DFT results

transition-state theory on optB88-vdW//r2SCAN+rVV10 predicts that the reaction [C3H3N2]* + HfCl4 → Cl* + [C3H3N2]HfCl3* at a full inhibitor layer of imidazole (bound by imidazole → C3H3N2* + ½ H2; 4.4 per nm²) on Ru (0001), bare (1.57 nm² supercell, gas pressure 10 Pa) (remark: not checked against measurements; from a constrained structure, not a true saddle; the product can fall back, so it assumes a further step that takes 1 s; the top may be a constrained point on the way into the layer; with estimated vibrations) has a log10 of the net rate per site in s⁻¹, ignoring competing reactions (150 °C) of 1.0, a log10 of the net rate per site in s⁻¹, ignoring competing reactions (250 °C) of 2.1 and a log10 of the net rate per site in s⁻¹, ignoring competing reactions (350 °C) of 1.1.